Calculated properties

We ran r2SCAN ΔSCF on r2SCAN+rVV10 geometries on a surface Zr atom (bonded to 7 O; 2.7 Å below the surface's top heavy atom; one of 9 alike) of hydroxylated (-111) surface of monoclinic ZrO<sub>2</sub> (2.3 terminal OH/nm², 2.3 bridging OH/nm², 2.3 H<sub>2</sub>O/nm²) (remark: its lab check passed, but had no case like this; its calibration, in a metal, may not carry over; less sure for a transition metal in a compound) and found that its Zr 3d5/2 photoelectron peak position on a vacuum-referenced binding-energy scale calibrated with one experimental line is 186.35 eV.